{"formula": "gamma-gallium(II) selenide", "case": "substitutional Hf impurity at the Ga site (Hf_Ga) (site 2 of 2), 1 in 14", "xc": "r²SCAN+D3(BJ)", "energy of substitution [eV]": 1.07}
{"formula": "Ti2NbPd8", "sg": "P-1", "case": "Au substituting for Pd (site 1 of 4), 1 in 24", "xc": "HSE06 hybrid DFT", "remark": "doubtful: it includes the strain energy of another functional's geometry", "energy of substitution [eV]": 0.41}
{"formula": "Sc3Te4", "sg": "Cmmm, orthorhombic", "case": "substitutional Cl impurity at the Te site (Cl_Te) (5-fold site), 1 in 16", "xc": "HSE06 hybrid DFT", "remark": "doubtful: it includes the strain energy of another functional's geometry", "energy of substitution [eV]": 0.25}
{"formula": "CdBeGe2As4", "sg": "I-4, tetragonal", "case": "substitutional Bi impurity at the Cd site (Bi_Cd), 1 in 5", "xc": "PBEsol+D3(BJ)", "remark": "doubtful: it includes the strain energy of another functional's geometry", "energy of substitution [eV]": 1.96}
{"formula": "ZrCs2Br5I", "sg": "I4mm, tetragonal", "case": "substitutional Rb impurity at the Cs site (Rb_Cs), 1 in 8", "xc": "MACE-MPA-0 (machine-learned potential)", "energy of substitution [eV]": 0.25}
{"formula": "Sc4C2SSe", "sg": "P-6m2, hexagonal", "case": "substitutional N impurity at the C site (N_C), 1 in 8", "xc": "BLYP", "remark": "doubtful: it includes the strain energy of another functional's geometry", "energy of substitution [eV]": -2.46}
{"formula": "Ba4Se2IBr", "sg": "P2/m", "case": "Te substituting for Se (site 2 of 2), 1 in 8", "xc": "rev-vdW-DF2", "remark": "doubtful: it includes the strain energy of another functional's geometry", "energy of substitution [eV]": 0.74}
{"formula": "Cu2ZnSiSe4", "sg": "Pmn21", "case": "Sb substituting for Zn, 1 in 4", "xc": "r2SCAN meta-GGA", "energy of substitution [eV]": 2.87}
{"formula": "K7NbAs4", "sg": "Pmn21", "case": "Rb substituting for K (3-fold site), 1 in 14", "xc": "PET-OMat-S (machine-learned potential)", "energy of substitution [eV]": 0.10}
{"formula": "Zn2CdMgS4", "sg": "P3m1, trigonal", "case": "substitutional Ag impurity at the Cd site (Ag_Cd), 1 in 4", "xc": "AM05", "remark": "doubtful: it includes the strain energy of another functional's geometry", "energy of substitution [eV]": 1.85}
{"formula": "InBiO4", "sg": "P2/c", "case": "F substituting for O (next to 2 Bi and 1 In), 1 in 16", "xc": "r2SCAN meta-GGA", "energy of substitution [eV]": -1.73}
{"formula": "Hf4AlP", "sg": "I422", "case": "Nb substituting for Hf, 1 in 16", "xc": "HSE06 hybrid DFT", "remark": "doubtful: it includes the strain energy of another functional's geometry", "energy of substitution [eV]": 0.20}
{"formula": "WMg3N4", "sg": "Pmn21, orthorhombic", "case": "substitutional Ta impurity at the W site (Ta_W), 1 in 4", "xc": "PET-OMat-S (machine-learned potential)", "energy of substitution [eV]": 0.02}
{"formula": "chalcopyrite ZnSnAs2", "sg": "I-42d", "case": "Be substituting for Zn, 1 in 8", "xc": "DFT (PBEsol)", "energy of substitution [eV]": 0.08}
{"formula": "wurtzite-stannite copper zinc silicon sulfide", "case": "substitutional W impurity at the Si site (W_Si), 1 in 4", "xc": "DFT (PBEsol)", "energy of substitution [eV]": 2.45}
{"formula": "BiPd2", "sg": "P-62m, hexagonal", "case": "substitutional Ag impurity at the Pd site (Ag_Pd) (13-fold site), 1 in 18", "xc": "MACE-MPA-0 (machine-learned potential)", "energy of substitution [eV]": 0.46}
{"formula": "CuSe", "sg": "Cmcm", "case": "Br substituting for Se (4-fold site), 1 in 18", "xc": "MS-PBEl", "remark": "doubtful: it includes the strain energy of another functional's geometry", "energy of substitution [eV]": 0.29}
{"formula": "Ta5In", "sg": "C2/m", "case": "V substituting for Ta (site 1 of 3), 1 in 20", "xc": "DFT (PBEsol)", "energy of substitution [eV]": -0.05}
{"formula": "Al2Ru3Mo", "sg": "P4/mmm, tetragonal", "case": "substitutional Ge impurity at the Al site (Ge_Al), 1 in 8", "xc": "MACE-MPA-0 (machine-learned potential)", "energy of substitution [eV]": 0.82}
{"formula": "AgNCO", "sg": "P21/m, monoclinic", "case": "substitutional S impurity at the O site (S_O), 1 in 8", "xc": "r²SCAN+D3(BJ)", "energy of substitution [eV]": 0.82}
{"formula": "Nb5Te4", "sg": "I4/m, tetragonal", "case": "substitutional Ni impurity at the Nb site (Ni_Nb) (7-fold site), 1 in 15", "xc": "HSE06 hybrid DFT", "energy of substitution [eV]": 0.26}
{"formula": "beta-yttrium pyrosilicate", "sg": "C2/m, monoclinic", "case": "substitutional Hf impurity at the Y site (Hf_Y), 1 in 6", "xc": "PET-OMat-S (machine-learned potential)", "energy of substitution [eV]": 1.34}
{"formula": "Ni2PdCoTe6", "sg": "R3, rhombohedral", "case": "substitutional Mn impurity at the Ni site (Mn_Ni) (next to 1 Pd and 6 Te), 1 in 6", "xc": "vdW-DF2", "remark": "doubtful: it includes the strain energy of another functional's geometry", "energy of substitution [eV]": -0.26}
{"formula": "BiBa3O", "sg": "Pm-3m, cubic", "case": "substitutional In impurity at the Bi site (In_Bi), 1 in 8", "xc": "r²SCAN+SOC", "remark": "doubtful", "energy of substitution [eV]": 0.68}